Calculated properties

Crystal; Space group; Theory; Calculated minimum direct energy gap [eV]
C9H7As3; P-1; r2SCAN+D3(BJ); 0.965